## Tc<sub>2</sub>CH (P6<sub>3</sub>/mmc)
r2SCAN meta-GGA results
crystallographic density D<sub>x</sub>: 9.74 g/cm³
cohesive energy: 5.65 eV per atom
electronic density of states at the Fermi level N(E<sub>F</sub>): 0.369 per eV per atom

## SrPd<sub>2</sub>P<sub>2</sub> (P4/mmm)
r2SCAN meta-GGA results
crystallographic density D<sub>x</sub>: 6.73 g/cm³
energy above the convex hull of competing phases: 21 meV/atom
cohesive energy: 4.24 eV per atom
electronic density of states at the Fermi level N(E<sub>F</sub>): 0.33 per eV per atom

## NbMoO<sub>5</sub>Cl (Pm)
r2SCAN+rVV10 results
crystallographic density D<sub>x</sub>: 4.05 g/cm³
energy above the convex hull of competing phases: 48 meV/atom
cohesive energy: 5.79 eV per atom

## Ca<sub>4</sub>AsCl<sub>5</sub> (Cmmm)
r2SCAN meta-GGA results
crystallographic density D<sub>x</sub>: 2.47 g/cm³
energy above the convex hull of competing phases: 31 meV/atom
cohesive energy: 4.18 eV per atom